DFT results

ωB97X-D3(BJ) predicts that gaseous NbI3⁻ (quartet, anion of: niobium triiodide) has a vibrational zero-point energy of 0.046 eV.